Calculations on a N<sub>O</sub> center in bixbyite indium sesquioxide [Ia-3, cubic] (charge 0, spin 1/2, about C1 symmetry, nucleus: In with 5 O at 2.10 to 2.21 Å and 1 N at 2.48 Å, 2.48 Å from the atom with the most spin) with hybrid DFT (HSE06) yield a quadrupolar coupling constant C<sub>Q</sub> of ¹¹⁵In of -114 MHz, a quadrupole asymmetry parameter of 0.68, a site spin magnetisation (Voronoi-cell integration) of 0.018 electrons, an atomic s spin population ρ<sub>s</sub> (PAW sphere) of -0.007 electrons, a N<sub>p</sub>↑ − N<sub>p</sub>↓ in the atom's PAW sphere of 0.004 electrons and a d contribution to the site's PAW-sphere spin magnetisation of 0.014 electrons. With hybrid DFT (HSE06), we obtain for a vacancy of In next to interstitial H in InGaZnO4 [P2/m] (Ga and Zn ordered in rows, charge -1, spin 1/2, on the In site with 6 O at a mean 2.19 Å, about Cs symmetry, nucleus: In with 6 O at 2.10 to 2.27 Å, 2.23 Å from the atom with the most spin, mean of 2 alike) a quadrupolar coupling constant C<sub>Q</sub> of ¹¹⁵In of 158 MHz, a quadrupole asymmetry parameter of 0.50, a site spin magnetisation (Voronoi-cell integration) of -0.005 electrons, an atomic s spin population ρ<sub>s</sub> (PAW sphere) of -0.003 electrons and a N<sub>p</sub>↑ − N<sub>p</sub>↓ in the atom's PAW sphere of -0.005 electrons.